β-Si₃N₄ (space group P6₃/m, no. 176), oxygen at the nitrogen position next to carbon at the silicon position, charge +1, Cs symmetry, local vibrational mode: the highest of 3, mainly a stretch of N-C | r2SCAN | mode kinetic energy fraction on the defect C 0.62 | squared amplitude of the normalised mass-weighted eigenvector on one N atom at a distance of 1.38 Å from the defect C 0.23 | fraction of the mode's kinetic energy on an N atom 1.41 Å from the defect's C (larger fraction of 2 such atoms) 0.03 | kinetic energy distribution (KED) fraction for the more weakly contributing of 2 N atoms located 1.41 Å from the defect C 0.03 | vibration angle of the defect's C atom with respect to the c-axis 89 degrees
alpha-Al2O3 (space group R-3c), C on O's site next to Hf on Al's site, charge +1, C1 symmetry, local vibrational mode: the only one | r2SCAN (remark: may lie within the host's longitudinal optical band) | mode kinetic energy fraction on the defect C 0.65 | squared amplitude of the normalised mass-weighted eigenvector on one Al atom at a distance of 1.97 Å from the defect C 0.07 | squared amplitude of the normalised mass-weighted eigenvector on one Al atom at a distance of 1.95 Å from the defect C 0.07 | kinetic energy fraction of the mode localized on an O atom near the defect 0.06 | vibration angle of the defect's C atom with respect to the c-axis 50 degrees